SrGe₇N₁₀ in Pc, No. 7; PBEsol; density: 4.85 g/cm³
Y₇TiGeW₇O₃₂ in P1, No. 1; r2SCAN+U (remark: the magnetic order is undecided); largest atomic moment: 0.43 μB; magnetisation: 0.14 T; lead of parallel spins over the best other order: 0.0 meV per magnetic atom
NiSn3As4 in I-42m, (112) surface, no spin; r2SCAN+rVV10; surface energy: 0.65 J/m²
CsCo20As6 in Cmmm; r2SCAN; formation energy: -0.04 eV per atom
Cs₈PbSn₃Te₁₂ in P2/m, No. 10; HSE06+D3; calculated band gap: 1.19 eV
RhMo2O6 in P42/mnm; r2SCAN; density: 6.64 g/cm³; energy above competing phases: 72 meV/atom; cohesive energy: 5.52 eV/atom; states at Fermi level: 0.24 per eV per atom
Na₂PdPtIn in P3m1, No. 156; r2SCAN+rVV10; bulk modulus: 52 GPa
RbNb₂O₄ in Amm2, No. 38, (0 1 0)-oriented surface; r2SCAN; surface energy: 1.01 J/m²
LiYC₆Te₂ in P2₁/m, No. 11; r2SCAN+rVV10; volume: 17.4 Å³ per atom
HfTi₄C₄N in R3̄m, No. 166, dilute Cu solute; r2SCAN; heat of solution of Cu: 1.93 eV; heat of solution of Cu at saturation: 1.93 eV; change of volume by one atom of Cu: 10.3 Å³; excess of the heat at saturation over that from the element: 0.00 eV
La₃Tl in Pm3̄m, No. 221; r2SCAN; shear modulus: 22 GPa; Young's modulus: 55 GPa
Eu₄MgC₃P₂ in Pnma, No. 62, (0 1 0)-oriented surface; r2SCAN (remark: on (010), N next to Eu, H to Eu and P); barrier to splitting adsorbed NH3 in r2SCAN: 0.52 eV; transition-state energy for splitting NH3 in r2SCAN: -0.48 eV; energy of NH3's fragments side by side in r2SCAN: -0.91 eV
Sn₂SbTe in R3̄m, No. 166; r2SCAN+rVV10; net magnetic moment: 0.00 μB per atom
La₂OTe₂ in Ibam, No. 72; PBEsol; density: 6.70 g/cm³; energy above competing phases: 52 meV/atom
Zn₂Be₃Te₅ in Cmc2₁, No. 36, Hᵢ defect; the study of a defect (r2SCAN, against HSE06's band edges); defect's formation energy in mid-gap, under the growth that favours it: 1.28 eV
VNi12CuZn2 in P4/mmm, (113) surface; r2SCAN; surface energy: 2.24 J/m²
Ca₈Ni₁₅SiO₂₄(O₂)₈ in Pm, No. 6; r2SCAN+U; energy above competing phases: 142 meV/atom
CsSe₃S₃ in P1, No. 1; r2SCAN+rVV10; volume: 31.6 Å³ per atom
SrEr₃Ir₇Si₇ in P4/nmm, No. 129; r2SCAN; formation energy: -1.12 eV per atom
TiTaN3 in Cmcm, (021) surface; PBEsol; surface energy: 1.48 J/m²
Nb₂WAu in P4/nmm, No. 129; r2SCAN; formation energy: -0.09 eV per atom
Sc₅Ni₃ in P6₃/mcm, No. 193; r2SCAN; net magnetic moment: 0.00 μB per atom
Zr₂TaRe₃ in R3̄m, No. 166, (101̄7)-oriented surface; r2SCAN; surface energy: 2.99 J/m²
1T-VS2 in P-3m1; r2SCAN+rVV10; formation energy: -1.04 eV per atom
Nb₈O₇N₉ in P1, No. 1; r2SCAN; volume: 10.8 Å³ per atom
Re₂Al in I4/mmm, No. 139, (1 0 7)-oriented surface; r2SCAN; surface energy: 3.12 J/m²
CoPt2 in P63/mmc; r2SCAN; magnetisation: 0.00 T; size of the spin polarisation at Fermi level: 0.00 %; lead of parallel spins over the best other order: -8 meV per magnetic atom
Sr2ScTaO6 in P21/c; PBE0; net magnetic moment: 0.00 μB per atom
Cu₃Al in Pmmn, No. 59; r2SCAN; shear modulus: 53 GPa; Young's modulus: 143 GPa [observed: Cu3Al (bcc, Im-3m): Young's modulus 81.4 GPa (polycrystal, 873 K)]
HfTiF6 in Fm-3m; r2SCAN; density: 4.08 g/cm³; energy above competing phases: 50 meV/atom; cohesive energy: 5.76 eV/atom
MnIn₁₈Ga₁₇As₃₅Se in Pm, No. 6; r2SCAN+rVV10; bulk modulus: 66 GPa
CaHg₂Cd₃F₁₂ in Pmm2, No. 25; r2SCAN+rVV10; bulk modulus: 111 GPa